Computed values

tetragonal AgAsBr6Cs2 [#123] | GGA-PBEsol | density 4.864 g/cm³ | mean distance to the nearest neighbour 2.864 Å | lattice constant a 5.331 Å | lattice constant c 11.15 Å | mean distance from the Ag site to its 6 nearest neighbours 2.760 Å
triclinic O10PdPtS4 [#2] | rVV10 | density 4.157 g/cm³ | mean distance to the nearest neighbour 1.620 Å | lattice constant a 6.261 Å | lattice constant b 6.474 Å | lattice constant c 6.600 Å | mean distance from the S site to its 3 nearest neighbours 1.595 Å
trigonal Cd2Si2Sr [#164] | GGA-PBEsol | density 5.015 g/cm³ | mean distance to the nearest neighbour 2.747 Å | lattice constant a 4.464 Å | lattice constant c 7.073 Å | mean distance from the Cd site to its 4 nearest neighbours 2.655 Å
rhombohedral CSiTaV [#160] | r²SCAN | density 8.806 g/cm³ | mean distance to the nearest neighbour 2.220 Å | lattice constant a 3.020 Å | lattice constant c 19.48 Å | mean distance from the V site to its 3 nearest neighbours 2.017 Å